{"formula": "TlRbYb2S2Se2", "sg": "No. 160", "xc": "PBEsol", "a [Å]": 4.040, "unit-cell parameter c [Å]": 44.62, "calculated density [g cm⁻³]": 6.777, "nearest-neighbor distance averaged over all atoms [Å]": 2.867, "smallest first-neighbour distance of thallium [Å]": 3.097, "largest Tl–ligand distance in the first coordination shell [Å]": 3.117}